Calculated properties

CCSD(T)//ωB97X-D3(BJ) predicts that the production of NH2⁻ plus ZnH by dissociative attachment of a free electron to vapor-phase ZnH(NH2) (remark: not checked against measurements) has a thermochemical threshold at 0 K of 3.02 eV.

B2GP-PLYP-D3(BJ)//ωB97X-D3(BJ) gives the gas-phase dissociative electron attachment e⁻ + As(tBu) → As + tBu⁻ (remark: not checked against measurements) a thermochemical threshold at 0 K of 2.19 eV.